Computed values

According to r²SCAN-D4//ωB97X-D3(BJ), the gas-phase dissociative ionization e⁻ + MoEt → Mo + C2H5⁺ + 2 e⁻ (remark: not checked against measurements) has a 0 K thermochemical limit for the reaction of 10.02 eV.
According to ωB97M-V//ωB97X-D3(BJ), the gas-phase dissociative ionization e⁻ + GaCl(NMe3) → GaCl + NMe3⁺ + 2 e⁻ (remark: not checked against measurements) has a 0 K thermochemical limit for the reaction of 8.28 eV.